First-principles data

Crystal & Symmetry & Theory & Remark & Result \\
\hline
monoclinic SrClI & C2/m & rev-vdW-DF2 & - & conduction-band effective mass 0.32 m0 \\
orthorhombic Zr$_{2}$IrSi$_{2}$ & Immm & TPSS & doubtful: it includes the strain energy of another functional's geometry & E$_{form}$ -1.07 eV/atom \\